DFT results

Task: estimate the r²SCAN result for neutral antisite Au on the Pd sublattice (next to 2 Au and 6 Sn) in monoclinic Sn$_4$AgAuPd$_2$ [P2/m] (supercell size: 32 atoms).
Answer: density of states N(E) averaged over approximately E$_F$ ± 0.4 eV 0.335 states/eV per atom

Task: estimate the r²SCAN result for a neutral Bi self-interstitial in tetragonal BiZr [P4/nmm] (supercell size: 32 atoms).
Answer: density of states N(E) averaged over approximately E$_F$ ± 0.4 eV 0.581 states/eV per atom

Task: estimate the r²SCAN result for W substituting for In in In2Si2O7 [Fd-3m] (1 in 8).
Answer: substitutional energy 2.5 eV

Task: estimate the HSE result for orthorhombic ordered Sc$_{0.25}$Ga$_{0.5}$Al$_{0.25}$N [Ama2].
Answer: ρ$_{calc}$ 4.684 g/cm³, mean nearest-neighbor separation 1.944 Å, unit cell dimension a 6.450 Å, b-axis lattice constant 6.450 Å, length of lattice vector c 9.117 Å and mean separation ⟨d⟩ between scandium and its 4 closest neighbors 2.074 Å

Q: What does optPBE-vdW give for the (11$\bar{2}$0) surface of trigonal Sn$_6$CuAu$_5$ [P$\bar{3}$1m] (3.7 Å slab)?
A: The vacuum work function is 4.5 eV.

Q: What does r²SCAN give for the (100) surface of orthorhombic GeSiCSn [Pmm2] (12.6 Å slab)?
A: The vacuum work function is 4.8 eV.

Task: estimate the GGA-PBEsol result for P substituting for S (6-fold site) in monoclinic Bi$_2$AgS$_3$F [P2$_1$/m] (substitution level 1/12).
Answer: substitutional energy 1.4 eV

Q: What does GGA-PBEsol give for the (001) surface of orthorhombic Au$_6$La$_5$Ca [Immm] (15.7 Å slab)?
A: The surface energy γ is 0.8 J/m².

Q: What does GGA-PBEsol give for the (11$\bar{2}$0) surface of rhombohedral NbTiC [R3m] (6.2 Å slab)?
A: The vacuum work function is 3.3 eV.

Q: What does GGA-PBEsol give for LiCu3MnSe4 [P-43m]?
A: The density of states N(E) averaged over approximately E$_F$ ± 0.4 eV is 0.431 states/eV per atom, the spin polarisation near the Fermi level is 84.32 % and the max. atomic spin moment m$_s$ is 3.067 μB.

Task: estimate the LDA (VWN) result for Sc substituting for Nb in 2H-NbS$_2$ (x_Sc = 25%).
Answer: density of states N(E) averaged over approximately E$_F$ ± 0.4 eV 0.690 states/eV per atom

Q: What does GGA-PBEsol give for tetragonal PtIrTiMg [I$\bar{4}$m2] (remark: without LO-TO splitting)?
A: The highest phonon wavenumber at q = 0 (without LO–TO splitting) is 351 cm^-1.

Q: What does r²SCAN give for neutral C at an interstitial site in hexagonal Ta$_2$Ti$_3$Ge$_3$ [P6$_3$/mcm] (32-atom cell, μ$_i$ = μ$_i$(pure element))?
A: The E$_{form}$ is -2.4 eV.

Q: What does HSE12 give for a neutral Pd vacancy in tetragonal PdPt$_4$Ru [P4/mmm] (supercell size: 54 atoms)?
A: The density of states N(E) averaged over approximately E$_F$ ± 0.4 eV is 0.803 states/eV per atom.

Q: What does GGA-PBEsol give for orthorhombic Al$_{11}$Sr$_3$ [Immm]?
A: The density of states N(E) averaged over approximately E$_F$ ± 0.4 eV is 0.391 states/eV per atom.

Q: What does HSE03 give for As substituting for S in hexagonal ordered Ti$_2$CS$_{0.5}$Se$_{0.5}$ [P$\bar{6}$m2] (substitution level 1/4)?
A: The density of states N(E) averaged over approximately E$_F$ ± 0.4 eV is 0.233 states/eV per atom.

Q: What does HSE12s give for the (110) surface of PtPd4 [I4/m] (8.7 Å film)?
A: The calculated bandgap energy is 0.0 eV.

Q: What does r²SCAN0 give for monoclinic CaH$_4$O$_2$BrCl [Cm] (remark: doubtful: it includes the strain energy of another functional's geometry)?
A: The excess enthalpy over a mechanical mixture of C2/m CaH$_4$O$_2$Br$_2$ and C2/m CaH$_4$O$_2$Cl$_2$ is 2.122 meV/atom.

Q: What does vdW-DF give for the (101) surface of Zr2N [I41/amd] (8.1 Å film)?
A: The vacuum work function is 2.3 eV.

Q: What does PET-MAD-S 1.6 (machine-learned potential) give for orthorhombic CuIr$_2$Mg$_3$ [Cmmm]?
A: The frequency of the lowest Γ-point optical mode (negative values denote imaginary frequencies) is 59.58 cm^-1.

Task: estimate the SOGGA result for orthorhombic Al$_4$Np [Imma] (remark: not the ground state).
Answer: calculated bandgap energy 0.0 eV

Task: estimate the LDA result for a sheet of SnS [Cmc21] (1 layer) (remark: doubtful: it includes the strain energy of another functional's geometry).
Answer: heat of formation -0.4 eV atom⁻¹

Task: estimate the GGA-PBEsol result for Cu substituting for Si in tetragonal La$_4$Si$_2$Sb [I$\bar{4}$2d] (substitution level 1/8).
Answer: density of states N(E) averaged over approximately E$_F$ ± 0.4 eV 0.761 states/eV per atom

Q: What does r²SCAN give for hexagonal BiInSc$_4$N$_2$ [P$\bar{6}$m2]?
A: The average volume per atom is 17 Å3/atom.

Q: What does HSE06+D3(BJ) give for Nb substituting for Ti in monoclinic TiSe$_2$ [C2/m] (substitution level 1/12) (remark: doubtful: it includes the strain energy of another functional's geometry)?
A: The substitutional energy is 1.3 eV.

Task: estimate the GGA-PBEsol result for neutral antisite Ag on the Mo sublattice (8-fold site) in orthorhombic AgMo$_3$ [Cmmm] (supercell size: 36 atoms).
Answer: density of states N(E) averaged over approximately E$_F$ ± 0.4 eV 0.710 states/eV per atom

Q: What does HSE give for trigonal PtMnBaO$_6$ [P312]?
A: The calculated width of the largest electronic gap close to E$_F$ is 1.842 eV, the calculated energy of the lowest unoccupied state relative to the highest occupied state is 1.012 eV and the max. atomic spin moment m$_s$ is 2.867 μB.

Q: What does GGA-PBEsol give for the (101) surface of tetragonal Ra$_2$TeH$_2$ [I4/mmm] (12.7 Å slab)?
A: The calculated bandgap energy is 1.8 eV.

Q: What does PET-OMAD-S (machine-learned potential) give for a neutral Ir vacancy in rhombohedral CuIr$_2$Sc$_4$Mg [R$\bar{3}$m] (32-atom cell, μ$_i$ = μ$_i$(pure element))?
A: The E$_{form}$ is 3.1 eV.

Task: estimate the PET-MAD-S 1.6 (machine-learned potential) result for cubic GaAu$_2$Zr [Fm$\bar{3}$m].
Answer: average volume per atom 18 Å3/atom

Task: estimate the GGA-PBEsol result for orthorhombic In$_4$AgCuAu$_2$Te$_8$ [Amm2].
Answer: average volume per atom 32 Å3/atom

Task: estimate the LDA result for orthorhombic PtNbGe [Pnma].
Answer: density of states N(E) averaged over approximately E$_F$ ± 0.4 eV 0.648 states/eV per atom